{"formula": "one Cu atom on free-standing monolayer 1H-MoS2 with one Mo vacancy", "xc": "HSE06+rVV10 on r2SCAN+rVV10 geometries", "remark": "the same calculation in r2SCAN+rVV10 missed its lab check; the saddle is unconfirmed", "energy relative to the free atom (at the transition state for passing through) [eV]": -5.17, "energy relative to an adatom on the pristine sheet (at the transition state for passing through) [eV]": -3.80}